{"compound": "Si3O4N2H2", "space_group": "I-42m, no. 121", "method": "r2SCAN meta-GGA", "calculated band gap [eV]": 5.49}
{"compound": "V2P", "space_group": "Pnnm, no. 58", "method": "r2SCAN meta-GGA", "calculated band gap [eV]": 0.00}
{"compound": "FeZnP2", "space_group": "P6_3/mmc, no. 194", "method": "HSE06 hybrid DFT", "calculated band gap [eV]": 0.00}
{"compound": "Ca3AlAs3", "space_group": "Pnma", "method": "HSE06 hybrid DFT", "calculated band gap [eV]": 1.35}